DFT results

When Sn_Ge in rhombohedral Sr₃GeN₃ (R3̄, rhombohedral) (1-in-6 replacement) is calculated with hybrid DFT (HSE06) (remark: doubtful), the theoretical width of the largest electronic gap close to EF is 0.861 eV.
When orthorhombic ZrPdSn (010) (Pnma, orthorhombic) (6.8 Å thin film) is calculated with vdW-DF3-opt2, the near-Fermi-level density of states (DOS, window half-width ≈ 0.2 eV) is 0.960 states/eV per atom.
We ran DFT-PBEsol on Au_Ag in orthorhombic PtAg (Pmmn, orthorhombic) (1-in-16 replacement) and found that its ΔE_sub is 0.06 eV.
We ran r2SCAN+rVV10 on V_P× (next to 4 Al) in monoclinic InAl₂N₂P (Cm, monoclinic) (36 atoms per supercell, pure elements as reference) and found that its E_f is 3.45 eV.
We ran DFT-PBEsol on monoclinic Cs₂TaBr₂I₄ (110) (C2/m, monoclinic) (12.9 Å thin film) and found that its surface energy per unit area is 0.07 J m-2.
When In5Al2As6Sb (Cm) is calculated with hybrid DFT (HSE06), the theoretical width of the largest electronic gap close to EF is 0.527 eV and the theoretical electronic gap between occupied and empty levels is 0.527 eV.
When Fr2ZnCdSbAs (Cm) is calculated with DFT-PBEsol, the excess enthalpy over a mechanical mixture of P6̄m2 Fr₂ZnCdAs₂ and P6̄m2 Fr₂ZnCdSb₂ is 5.999 meV per atom.
We ran hybrid DFT (HSE06) on a 2D sheet of ordered Sb₂Se₁.₅Te₁.₅ (remark: doubtful) and found that its EA is 4.55 eV.
We ran DFT (r2SCAN) on orthorhombic ScInZnSe₃ (Cmcm, orthorhombic) and found that its a-axis length is 3.940 Å, its cell parameter along the b axis is 14.51 Å and its unit-cell edge length c is 10.44 Å.
We ran DFT (r2SCAN) on BaAgCrTe3 (P21/m) and found that its largest atomic spin magnetic moment is 3.387 μB.
When trigonal In₅AlN₃As₃ (P31m, trigonal) is calculated with BLYP, the near-Fermi-level density of states (DOS, window half-width ≈ 0.4 eV) is 0.221 states/eV per atom.
When V_Mg× in tetragonal MgSc₄Cu₅ (P4/mmm, tetragonal) (supercell size: 40 atoms) is calculated with DFT-PBEsol, the near-Fermi-level density of states (DOS, window half-width ≈ 0.4 eV) is 0.782 states/eV per atom.
When a (100)-oriented film of Ca₂Cu₂Ga (ca. 8 Å thick) is calculated with HISS, the work function φ is 3.22 eV.
We ran hybrid DFT (HSE06) on Mgᵢ× in trigonal MgZn₃Se₃Te (P3m1, trigonal) (supercell size: 32 atoms) and found that its theoretical width of the largest electronic gap close to EF is 0.950 eV and its theoretical electronic gap between occupied and empty levels is 0.950 eV.
We ran PBEsol+SOC on rhombohedral RuCoNi₂ (112̄0) (R3̄m, rhombohedral) (7.6 Å thin film) and found that its surface energy per unit area is 2.70 J m-2.
We ran r2SCAN+rVV10 on Ru substituting for Fe in FeAl (Pm-3m) (1 in 16) (remark: doubtful) and found that its near-Fermi-level density of states (DOS, window half-width ≈ 0.4 eV) is 0.728 states/eV per atom, its spin polarisation in the vicinity of the Fermi level is -59.15 %, its cell spin magnetic moment is 23.03 μB and its largest atomic spin magnetic moment is 2.886 μB.